DFT results

* Cu2Al3 in P-3m1, free-standing wire, 1.06 nm across and running along [2-1-10],, 25 atoms per unit cell, composition Al15Cu10, T = 300 K, transport along the wire axis: RPBE on rescaled r2SCAN geometries (remark: not checked against measurements; run without spin, though it may be magnetic) ballistic electrical conductance for a chemical potential shift of -0.2 eV 8.24 G₀, ballistic electrical conductance for a chemical potential shift of -0.1 eV 7.81 G₀, ballistic electrical conductance for a chemical potential shift of +0.1 eV 7.92 G₀, ballistic electrical conductance for a chemical potential shift of +0.2 eV 8.03 G₀
* TaSi2 in P6222, free-standing 0.83 nm diameter [2-1-10] nanowire, 18 atoms per repeat, as Ta6Si12, 300 K, current along the wire: RPBE on rescaled r2SCAN geometries (remark: not checked against measurements; partly reconstructed from the ideal cut) conductance in the ballistic limit 3.33 G₀, area-normalized ballistic conductance 0.466 ×10¹⁵ S/m², Sharvin conductance per unit area relative to the bulk value 1.26, bulk-normalized conductivity (CRTA, same τ as bulk) 1.38
* osmium monosilicide in Pm-3m, free-standing wire, 0.56 nm across and running along [111],, 10 atoms per unit cell, composition Os5Si5, T = 300 K, transport along the wire axis: r2SCAN (remark: not checked against measurements; partly reconstructed from the ideal cut; magnetic here, unlike the bulk, perhaps spuriously; its moments gain little, and may vanish with more k-points) conductance in the ballistic limit 1.59 G₀, area-normalized ballistic conductance 0.493 ×10¹⁵ S/m², Sharvin conductance per unit area relative to the bulk value 1.05, bulk-normalized conductivity (CRTA, same τ as bulk) 0.400, percentage of ballistic conductance carried by majority-spin electrons 36 %
* titanium in P6_3/mmc, free-standing wire, 0.61 nm across and running along [2-1-10],, 5-atom repeat unit, axial transport at 300 K: RPBE on rescaled r2SCAN geometries (remark: not checked against measurements; partly reconstructed from the ideal cut) ballistic electrical conductance for a chemical potential shift of -0.2 eV 3.57 G₀, ballistic electrical conductance for a chemical potential shift of -0.1 eV 3.23 G₀, ballistic electrical conductance for a chemical potential shift of +0.1 eV 3.50 G₀, ballistic electrical conductance for a chemical potential shift of +0.2 eV 3.46 G₀
* Al3Hf in I4/mmm, free-standing wire, 0.94 nm across and running along [001],, D0₂₂ structure, 36 atoms per repeat, Al27Hf9, 300 K, current along the wire axis: RPBE on rescaled r2SCAN geometries (remark: not checked against measurements; partly reconstructed from the ideal cut; a lower structure may have been missed) conductance in the ballistic limit 1.92 G₀, area-normalized ballistic conductance 0.210 ×10¹⁵ S/m², Sharvin conductance per unit area relative to the bulk value 0.453, bulk-normalized conductivity (CRTA, same τ as bulk) 0.113
* Ni2Si in Pnma, free-standing 0.81 nm diameter [010] nanowire, 18 atoms per repeat, as Ni12Si6, 300 K, current along the wire: PBEsol on rescaled r2SCAN geometries (remark: not checked against measurements; partly reconstructed from the ideal cut) ballistic electrical conductance for a chemical potential shift of -0.2 eV 4.80 G₀, ballistic electrical conductance for a chemical potential shift of -0.1 eV 4.37 G₀, ballistic electrical conductance for a chemical potential shift of +0.1 eV 4.55 G₀, ballistic electrical conductance for a chemical potential shift of +0.2 eV 4.16 G₀
* titanium disilicide in Cmcm, free-standing wire, 0.45 nm across and running along [100],, 4 atoms per unit cell, composition TiSi3, T = 300 K, transport along the wire axis: r2SCAN (remark: not checked against measurements; partly reconstructed from the ideal cut; magnetic here, unlike the bulk, perhaps spuriously) ballistic electrical conductance for a chemical potential shift of -0.2 eV 0.838 G₀, ballistic electrical conductance for a chemical potential shift of -0.1 eV 1.19 G₀, ballistic electrical conductance for a chemical potential shift of +0.1 eV 1.89 G₀, ballistic electrical conductance for a chemical potential shift of +0.2 eV 2.26 G₀
* platinum monosilicide in Pnma, free-standing wire, 0.98 nm across and running along [100],, 28 atoms per unit cell, composition Pt14Si14, T = 300 K, transport along the wire axis: RPBE on rescaled r2SCAN geometries (remark: not checked against measurements; partly reconstructed from the ideal cut) ballistic electrical conductance for a chemical potential shift of -0.2 eV 3.82 G₀, ballistic electrical conductance for a chemical potential shift of -0.1 eV 3.86 G₀, ballistic electrical conductance for a chemical potential shift of +0.1 eV 2.88 G₀, ballistic electrical conductance for a chemical potential shift of +0.2 eV 4.24 G₀
* trimolybdenum silicide in Pm-3n, free-standing wire, 0.87 nm across and running along [110],, 28 atoms per unit cell, composition Mo21Si7, T = 300 K, transport along the wire axis: PBEsol + non-self-consistent spin-orbit coupling on rescaled r2SCAN geometries (remark: not checked against measurements) ballistic electrical conductance for a chemical potential shift of -0.2 eV 1.89 G₀, ballistic electrical conductance for a chemical potential shift of -0.1 eV 2.56 G₀, ballistic electrical conductance for a chemical potential shift of +0.1 eV 2.56 G₀, ballistic electrical conductance for a chemical potential shift of +0.2 eV 2.30 G₀
* rhenium in P6_3/mmc, free-standing wire, 0.64 nm across and running along [2-1-10],, 6-atom repeat unit, axial transport at 300 K: PBEsol on rescaled r2SCAN geometries (remark: not checked against measurements) conductance in the ballistic limit 6.13 G₀, area-normalized ballistic conductance 1.49 ×10¹⁵ S/m², Sharvin conductance per unit area relative to the bulk value 1.29, bulk-normalized conductivity (CRTA, same τ as bulk) 1.10
* Os2Al3 in I4/mmm, free-standing wire, 0.63 nm across and running along [100],, 7 atoms per unit cell, composition Al4Os3, T = 300 K, transport along the wire axis: PBEsol on rescaled r2SCAN geometries (remark: not checked against measurements; functionals differ widely on its moments) conductance in the ballistic limit 4.32 G₀, area-normalized ballistic conductance 1.09 ×10¹⁵ S/m², Sharvin conductance per unit area relative to the bulk value 1.95, bulk-normalized conductivity (CRTA, same τ as bulk) 0.982, percentage of ballistic conductance carried by majority-spin electrons 47 %
* Pd2Al3 in P-3m1, free-standing wire, 0.63 nm across and running along [0001],, 10 atoms per unit cell, composition Al6Pd4, T = 300 K, transport along the wire axis: PBEsol + non-self-consistent spin-orbit coupling on rescaled r2SCAN geometries (remark: not checked against measurements; gapped, so only thermal carriers conduct and the value is very unsure) conductance in the ballistic limit 0.0300 G₀, area-normalized ballistic conductance 0.0076 ×10¹⁵ S/m², Sharvin conductance per unit area relative to the bulk value 0.0169, bulk-normalized conductivity (CRTA, same τ as bulk) 0.0067
* tantalum(III) nitride in Fm-3m, free-standing wire, 1.02 nm across and running along [110],, 24 atoms per unit cell, composition Ta12N12, T = 300 K, transport along the wire axis: r2SCAN (remark: not checked against measurements; magnetic here, unlike the bulk, perhaps spuriously; another spin state competes) conductance in the ballistic limit 4.68 G₀, area-normalized ballistic conductance 0.441 ×10¹⁵ S/m², Sharvin conductance per unit area relative to the bulk value 0.268, bulk-normalized conductivity (CRTA, same τ as bulk) 0.174, percentage of ballistic conductance carried by majority-spin electrons 58 %
* Al3Ti in I4/mmm, free-standing 1.29 nm diameter [100] nanowire, D022 structure, 32 atoms per repeat, as Al24Ti8, 300 K, current along the wire: RPBE on rescaled r2SCAN geometries (remark: not checked against measurements) conductance in the ballistic limit 6.15 G₀, area-normalized ballistic conductance 0.355 ×10¹⁵ S/m², Sharvin conductance per unit area relative to the bulk value 0.661, bulk-normalized conductivity (CRTA, same τ as bulk) 0.271, percentage of ballistic conductance carried by majority-spin electrons 50 %
* hafnium disilicide in Cmcm, free-standing wire, 1.54 nm across and running along [001],, 42 atoms per unit cell, composition Hf14Si28, T = 300 K, transport along the wire axis: PBEsol on rescaled r2SCAN geometries (remark: not checked against measurements; partly reconstructed from the ideal cut) conductance in the ballistic limit 5.78 G₀, area-normalized ballistic conductance 0.243 ×10¹⁵ S/m², Sharvin conductance per unit area relative to the bulk value 0.575, bulk-normalized conductivity (CRTA, same τ as bulk) 0.296
* MoSi2 in I4/mmm, free-standing 2.04 nm diameter [100] nanowire, 78 atoms per repeat, as Mo26Si52, 300 K, current along the wire: RPBE on rescaled r2SCAN geometries (remark: not checked against measurements; functionals differ widely on its moments; its moments gain little, and may vanish with more k-points) ballistic electrical conductance for a chemical potential shift of -0.2 eV 13.5 G₀, ballistic electrical conductance for a chemical potential shift of -0.1 eV 14.3 G₀, ballistic electrical conductance for a chemical potential shift of +0.1 eV 11.0 G₀, ballistic electrical conductance for a chemical potential shift of +0.2 eV 9.78 G₀